DFT results

With mBJ, we obtain for O$_{6}$PbSc$_{2}$Zr in R3, No. 146 a hole mass (harmonic mean over directions) of 4.767 m_e.